Computed values

crystal; symmetry; method; remark; mixing energy relative to Zr2TiGe2 and Nb2TiGe2 in the P4/mbm structure [meV atom⁻¹]
ZrNb3Ti2Ge4; Amm2; MS1; doubtful: it includes the strain energy of another functional's geometry; -0.712